DFT results

formula, space group, system, theory, remark, defect formation enthalpy ΔHf [eV]
ordered Ga0.2Al0.8Sb, "R3m, #160", "neutral gallium vacancy, 40-atom cell, from the pure elements", LDA, doubtful: it includes the strain energy of another functional's geometry, 2.55
In3P2As, "Pmm2, #25", "neutral indium vacancy (site 1 of 4), 24-atom cell, from the pure elements", PET-OMat-S (machine-learned potential), -, 3.74
ordered Cd0.25Hg0.75Se, "P-42m, #111", "neutral cadmium vacancy, under -0.5% of biaxial strain in the (001) plane, 32-atom cell, from the pure elements", r2SCAN, doubtful: it includes the strain energy of another functional's geometry, 2.84
O3-NaScO2, -, "neutral oxygen vacancy, 28-atom cell, from the pure elements", rev-vdW-DF2, doubtful: it includes the strain energy of another functional's geometry, 7.11
half-Heusler LiMgAs, -, "neutral magnesium vacancy, 48-atom cell, from the pure elements", r2SCAN, -, 3.80
Mo2SSe3, P3m1, "neutral S-on-Se antisite (site 1 of 3), 24-atom cell, from the pure elements", LDA, doubtful: it includes the strain energy of another functional's geometry, -0.51
Hf-Au compound Hf2Au, "I4/mmm, #139", "neutral hydrogen at an interstitial site, under -0.75% of biaxial strain in the (001) plane, 27-atom cell, Hf-rich", PBEsol, -, -0.51
In3GaSe2S2, "R3m, #160", "neutral gallium vacancy, under +2.4% of biaxial strain in the (0001) plane (on the ordered crystal's own axes), 32-atom cell, from the pure elements", PET-OMat-S+D3(BJ) (machine-learned potential), -, 1.99
In4GaAlN6, P3m1, "neutral N vacancy (site 6 of 6), 36-atom cell, from the pure elements", SevenNet-0 (machine-learned potential), -, 0.97
Hf3ZrC2N2, "Pmm2, #25", "neutral hafnium vacancy (site 3 of 3), 32-atom cell, from the pure elements", MACE-MPA-0 (machine-learned potential), -, 4.77
ordered Ta0.5Nb0.5Al3, "Cmmm, #65", "neutral niobium-on-tantalum antisite, under -0.75% of biaxial strain in the (010) plane ({001} on the underlying tetragonal axes), 32-atom cell, from the pure elements", r²SCAN+SOC, doubtful: it includes the strain energy of another functional's geometry, -0.47
NbP, I41md, "neutral P vacancy, 36-atom cell, P-rich", r2SCAN, doubtful, 4.21
NiAs-type PtSn, "P63/mmc, #194", "neutral tin vacancy, 32-atom cell, Sn-rich", r2SCAN, -, 2.39
Fe2Co3Ni3, P-4m2, "neutral H interstitial, 32-atom cell, from the pure elements", MACE-MPA-0 (machine-learned potential), -, 0.07
ordered HfS1.5Se0.5, "P3m1, #156", "neutral selenium vacancy, 24-atom cell, from the pure elements", PBEsol, doubtful: it includes the strain energy of another functional's geometry, 3.59
ordered AlAs0.5Sb0.5, "P3m1, #156", "neutral arsenic vacancy, 36-atom cell, from the pure elements", PBEsol, doubtful, 3.30